DFT results

crystal; system; functional; remark; effective correlation energy U [eV]
O_i in a-Ga-Zn-O (Ga:Zn = 1:1); peroxide site, bond lengths at q = 0: O(1)–Ga 1.88 Å, O(1)–Zn 1.99 Å, O(2)–Zn 1.98 and 1.98 Å; HSE06 hybrid DFT; "a learned potential made the glass; not checked against measurements, and a related check on crystals missed; a single hole may be bound too weakly; one site in one model"; -0.71